First-principles data

PBEsol on HSE06 geometries run on wurtzite aluminium nitride, osmium substituting for aluminum, charge -1, spin 1, about C3v symmetry, nucleus: Al with 4 N at 1.88 to 1.90 Å, 5.42 Å from the atom with the most spin, mean of 3 alike finished: aluminum-27 nuclear quadrupole coupling eQV_zz/h = 2.07 MHz, net unpaired spin inside the atomic Voronoi polyhedron = 0.002 electrons
DD-PBE0 on HSE06 geometries run on α-Al2O3 [R-3c], Rh on Al's site, charge -2, spin 1, about C3 symmetry, nucleus: Al with 6 O at 1.78 to 2.00 Å, 3.59 Å from the atom with the most spin, mean of 3 alike finished: aluminum-27 nuclear quadrupole coupling eQV_zz/h = -6.57 MHz, net unpaired spin inside the atomic Voronoi polyhedron = 0.001 electrons